* tetragonal BaMn₂Bi₂ (100) surface in I4/mmm, thickness t = 4.5 Å: r²SCAN (remark: not the ground state) net magnetic moment μ 1.7 μ_B/atom
* tetragonal NpNi₂Si₂ in I4/mmm, aluminum-on-silicon substitution, 1 in every 16 substituted: GGA-PBEsol ΔE_sub 1.2 eV
* Ag2HgSiS4 in Pmn21, Au substituting for Hg, 1 in 4: HSE ΔE_sub 1.7 eV
* orthorhombic HfCoSi in Pnma: HSE (remark: doubtful: it includes the strain energy of another functional's geometry) formation energy from the elements -0.7 eV/atom
* tetragonal WCoPt₂ (100) surface in I4/mmm, thickness t = 3.8 Å: BEEF-vdW density of states N(E) averaged over approximately E_F ± 0.2 eV 0.940 states/eV per atom, spin polarisation in the vicinity of the Fermi level -25.28 %, maximum spin magnetic moment on a single atom 1.738 μ_B
* tetragonal Ni₅GaSe₂ in I4/mmm, 2D sheet, 2L: vdW-DF-cx density of states N(E) averaged over approximately E_F ± 0.2 eV 0.518 states/eV per atom
* CaLa3Te4 in Cmmm: vdW-DF3-opt1 density of states N(E) averaged over approximately E_F ± 0.4 eV 0.589 states/eV per atom
* trigonal Hf₂Zr₂NbS₁₀ in P3̄m1, neutral zirconium vacancy, 45-atom cell, chemical potentials of the pure elements: rVV10 (remark: doubtful: the cells may differ in a second way, such as a distortion that only some of them made, so their differences needn't come from the stated change) E_f 7.0 eV
* rhombohedral InGa₄NAs₄ in R3m: rev-vdW-DF2 computed energy of the lowest unoccupied state relative to the highest occupied state 0.000 eV
* Na₃H₂I, thin film exposing the (100) face, film thickness ~9 Å, plane indexed on the ordered lattice, K replacing the outermost Na atoms: HSE E_vac − E_VBM 4.6 eV
* Nb2WS5Se in Cm, neutral Nb vacancy, 36-atom cell, from the pure elements: MACE-MPA-0 (machine-learned potential) (remark: doubtful: it includes the strain energy of another functional's geometry) E_f 5.1 eV
* tetragonal Nb₂MoGa₂ (100) surface in P4/mbm, thickness t = 10.1 Å: r2SCAN+SOC density of states N(E) averaged over approximately E_F ± 0.2 eV 0.661 states/eV per atom